Computed values

Compound, Symmetry, Method, Valence-band separation E_v1 − E_v2 within the VBM spin channel [eV]
BaIrSbO6, #149, DFT-r2SCAN, 0.39
C4H6MnO5, #33, r2SCAN+U+rVV10, 0.00
Ag3Mg2USe6, C2/m, DFT-r2SCAN, 0.00
Sr2InOsO6, #14, DFT-r2SCAN, 0.14